First-principles data

At the PBEsol on r2SCAN+rVV10 geometries level, a free-standing (10-10) film of 6 cation layers cut from wurtzite (P63mc) ZnO (2×1 cell, bare, doped with 1 Ga for Zn and 1 N for O per 34 Å² cell, dopants in the outermost cation layer) (remark: not checked against measurements) shows a solution energy (taking up β-Ga2O3 and NH3 and giving off wurtzite ZnO and H2O) of 0.526 eV per Ga and a dopant-induced shift in the vacuum-level step ΔE_vac (dopant side minus far side) of -0.30 eV.